Calculated properties

β-Nb2C [P-31m], (10-10) surface, 10.9 Å film | r2SCAN+SOC (remark: doubtful: it includes the strain energy of another functional's geometry) | surface energy σ 3.09 J/m2
SnGe13 [Imm2] | GFN1-xTB (tight binding) | D(E) averaged from about 0.4 eV below to about 0.4 eV above EF 0.074 states/eV per atom
Ti4SiC2Sb [P-6m2], (11-20) surface, 7.8 Å film | PBEsol | vacuum work function 3.81 eV
ordered In0.625Ga0.375As [Pm], neutral point defect Va_{As} (site 5 of 8), periodic cell with 32 atoms | r2SCAN50 | calculated maximum bandgap in the neighbourhood of the Fermi energy 0.210 eV | calculated occupied-unoccupied gap 0.000 eV
Fe5Si [Cmmm], (010) surface, 11.8 Å film | N12 | D(E) averaged from about 0.2 eV below to about 0.2 eV above EF 0.969 states/eV per atom | degree of spin polarisation around EF 5.08 % | largest local spin magnetic moment μ_spin 2.287 μB
ordered Mg0.2Cd0.8S [Cm], point defect P_{S} (site 2 of 5), 1-in-15 replacement | PBEsol | largest local spin magnetic moment μ_spin 0.196 μB
Cs2CaF4 [I4/mmm] | TASK | calculated maximum bandgap in the neighbourhood of the Fermi energy 9.465 eV | calculated occupied-unoccupied gap 9.465 eV
InAl3As4 [P3m1], (11-20) surface, 6.1 Å film | LDA | ionization energy 5.49 eV
BiFeO3 [R-3], point defect Sb_{Bi}, 1-in-8 replacement | PBEsol+DMFT | largest paramagnetic-state d-shell local moment at long times 4.674 μB | instantaneous d-shell moment (maximum over sites) 4.706 μB
HfZrTiN3 [P-6m2], point defect C_{N} (next to 3 Hf, 2 N and 3 Ti), 1-in-24 replacement | r²SCAN | lattice constant a 3.099 Å | lattice parameter c 16.04 Å | average distance from the dopant site to its 8 nearest neighbors 2.316 Å | relative variation of the volume per atom 0.305 %
B2NP [P-4m2] | PET-OMat-S (machine-learned potential) | lowest zone-center optical phonon frequency (negative if imaginary) 253.8 cm^-1
RuCo2PtAl4 [C2/m], point defect Zn_{Co}, 1-in-8 replacement | r²SCAN (remark: doubtful) | lattice constant a 5.846 Å | unit-cell edge length b 11.51 Å | lattice parameter c 3.031 Å | average distance from the dopant site to its 8 nearest neighbors 2.593 Å | relative variation of the volume per atom 1.929 %
Ga5AlSn [P4/mmm], neutral point defect C_{i}, periodic cell with 28 atoms | r²SCAN | D(E) averaged from about 0.4 eV below to about 0.4 eV above EF 0.394 states/eV per atom
Ba3Sr2CaO6 [C2] | TASK | calculated bandgap energy 3.97 eV
Rh2CoSe6 [C2/m] | MACE-MPA-0 (machine-learned potential) | V/N 19.0 A^3/atom
Mn2Fe3Pd (010) [C2/m], slab thickness = 5.3 Å | HSE06 (remark: doubtful: it includes the strain energy of another functional's geometry) | surface energy σ 0.77 J/m2